First-principles data

Crystal; Case; Theory; Remark; QCC C_Q for In-115 [MHz]
amorphous indium gallium oxide with an atomic In:Ga ratio of 2:1; "In atom (bonded to 6 O; 3.18 Å from the defect) at interstitial H (charge +1; as a hydroxyl; nearest metals In at 2.3 Å, Ga at 2.4 Å, Ga at 2.7 Å, In at 3.0 Å and In at 3.2 Å)"; HSE06 on r²SCAN geometries; "such values missed their lab check, which had only other elements; a learned potential made the glass"; 224
amorphous indium gallium zinc oxide with an atomic ratio of In:Ga:Zn = 3:1:1; "In atom (bonded to 6 O; 3.24 Å from the defect) at interstitial H (charge +1; as a hydroxyl; nearest metals Ga at 2.4 Å, Zn at 2.4 Å, Zn at 2.7 Å, In at 3.0 Å and In at 3.2 Å)"; LAK on r²SCAN geometries; "such values missed their lab check, which had only other elements; a learned potential made the glass"; 228